Simulation summary

* FeCoNi₂Pt₄ (I4/mmm): DFT (r2SCAN) mass density 15.66 g/cm3, average nearest-neighbour interatomic distance 2.644 Å, unit-cell parameter a 5.438 Å, c lattice constant 7.260 Å, mean separation ⟨d⟩ between platinum and its 12 closest neighbors 2.669 Å, mean separation ⟨d⟩ between nickel and its 12 closest neighbors 2.669 Å
* NaNiO₂(110) surface (P2₁/c), 11.7 Å slab: HSEsol (remark: doubtful: this k-mesh is coarse for a metal) ionisation energy 5.10 eV
* Ag₂Cu₅ (R3̄m): MACE-MPA-0 (machine-learned potential) lowest optical phonon frequency at Γ (imaginary shown as negative) 36.61 cm-1
* LuNiPb (P6̄2m): DFT (LDA) electronic DOS in a window of about ±0.4 eV centered on the Fermi energy 0.436 states/eV per atom
* Mg₄HfSnO₈ (F4̄3m), In_Sn, 1 in every 4 substituted: hybrid DFT (HSE06) (remark: doubtful: the run may have ended in a false, metastable or unconverged electronic or spin state) calculated width of the largest electronic gap close to EF 2.227 eV, calculated HOMO-LUMO gap 2.227 eV, largest local spin magnetic moment μ_spin 0.171 Bohr magnetons
* CuNiSbS3 (P212121), (010) surface, 3.7 Å film: vdW-DF2 E_vac − E_CBM 5.31 eV
* Ta₂WMoP₄ (P6̄m2), neutral Hᵢ, calculated in a cell of 32 atoms: DFT (r2SCAN) electronic DOS in a window of about ±0.4 eV centered on the Fermi energy 0.405 states/eV per atom
* Au3In3Sn (R-3), Si substituting for Sn, 1 in 4: hybrid DFT (HSE06) electronic DOS in a window of about ±0.4 eV centered on the Fermi energy 0.334 states/eV per atom